r²SCAN gives triclinic SrCaYBiO₆ (010) [P1̄, no. 2] (top layer O, then O and SrO, from the bulk band edges) an ionization potential (IP) of 6.58 eV. HSE06 gives monoclinic AgCuIn₂Te₂Se₂ (110) [C2, no. 5] (top layer Te, then In, from the bulk band edges) an ionization potential (IP) of 5.42 eV. r²SCAN predicts that monoclinic Ca₂NiRuO₆ (001) [C2/m, no. 12] (top layer O, then Ca, from the bulk band edges) has an ionization potential (IP) of 4.69 eV. HSE06 predicts that monoclinic V₂Te₃ (201̄) [C2/m, no. 12] (top layer Te, then Te and Te, from the bulk band edges) has an ionization potential (IP) of 5.13 eV. HSE06 predicts that the (130) surface of orthorhombic CaAlO(BO₃) [Ccc2, no. 37] (top layer O, then Ca (out of CaB), B (out of CaB), O and 3 O, from the bulk band edges) has an ionization potential (IP) of 7.76 eV. r²SCAN gives monoclinic ordered CuAlSe₁.₅S₀.₅ (110) [C2, no. 5] (top layer Cu, then Se, from the bulk band edges) an ionization potential (IP) of 5.16 eV. HSE06 predicts that rhombohedral GaRuF₆ (112̄0) [R3̄, no. 148] (top layer 2 F, then F, from the bulk band edges) has an ionization potential (IP) of 8.63 eV. r²SCAN gives tetragonal Cd₄BeS₅ (210) [I4̄, no. 82] (top layer S, then Cd₄BeS₃, from the bulk band edges) an ionization potential (IP) of 6.38 eV. HSE06 predicts that hexagonal SnS₂ (0001) [P6₃/mmc, no. 194] (top layer S, then Sn, from the bulk band edges) has an ionization potential (IP) of 7.36 eV. When SnS2 (P-3m1) is measured, the ionisation energy is 6.54 eV. r²SCAN predicts that the (01-12) surface of Ca3GeN3 [R-3] (ending in Ca over N, from the bulk band edges) has an ionization potential (IP) of 3.03 eV. r²SCAN+U predicts that O3-type NaCrO₂ (101̄4) (top layer O, then NaCr, from the bulk band edges) has an ionization potential (IP) of 4.20 eV. r²SCAN+rVV10 gives triclinic C₈H₉CoNO₆ (110) [P1̄, no. 2] (top layer H (out of HON), then 2 H (out of 3 H), H (out of 3 H), ON (out of HON) and 2 H, from the bulk band edges) an ionization potential (IP) of 4.73 eV. HSE06 gives the (10-14) surface of NaNbS2 [P63/mmc] (ending in S over S and Na2Nb2, from the bulk band edges) an ionization potential (IP) of 3.77 eV. r²SCAN gives orthorhombic ScAsO₄ (112) [Cmcm, no. 63] (top layer O, then O, from the bulk band edges) an ionization potential (IP) of 7.72 eV. r²SCAN predicts that monoclinic LaGaTiO₅ (110) [C2/c, no. 15] (top layer O, then LaGaO, from the bulk band edges) has an ionization potential (IP) of 5.83 eV. r²SCAN gives the (110) surface of Cu4CdZnSn2S8 [P-42m] (ending in CdZnSn2S4 over Cu4S4, from the bulk band edges) an ionization potential (IP) of 5.29 eV.